GaAl6NAs6 (space group Cm, monoclinic), uniaxially strained by +2.4% along [100]; r2SCAN meta-GGA; calculated band gap: 0.6 eV
RaBi2O6 (space group P-31m, trigonal); MS-PBEl; mean electron mass: 0.42 m_e
BaMoS4 (space group I41/a); optPBE-vdW; mean electron mass: 1.22 m_e
RuCoNi (space group P3m1, trigonal); r2SCAN meta-GGA; transverse speed of sound in a polycrystal: 3.348 km/s; elastic Debye temperature: 488.1 K
Mg4Pt2GaGe (space group P-6m2, hexagonal); DFT (PBEsol); volume: 18 Å³/atom
Zr4FeNiSb2 (space group Pm, monoclinic), in the unit cell of Zr4FeNiAs2; MS2; density of states within about 0.2 eV of the Fermi level: 0.752 states/eV per atom
SbN9 (space group R-3, rhombohedral); G0W0+BSE; binding energy of the lowest direct exciton: 1.437 eV; energy of the lowest bright exciton: 4.588 eV; reflectance at 589 nm: 9.865 %; refractive index at 589 nm: 1.916
CeBiO2Te (space group P2_1/m, monoclinic); MACE-MPA-0 (machine-learned potential); shear modulus (Hill average): 16.54 GPa; Young's modulus (Hill average): 42.11 GPa; Poisson's ratio (Hill average): 0.273; longitudinal speed of sound in a polycrystal: 2.748 km/s; transverse speed of sound in a polycrystal: 1.535 km/s; elastic Debye temperature: 176.2 K